According to r2SCAN+U, orthorhombic FeOF (Pnma) has a net moment of 0.0 μB per atom.
According to r2SCAN+rVV10, C10H6Cu3N16O4 (P21/c) has a net moment of 0.0 μB per atom.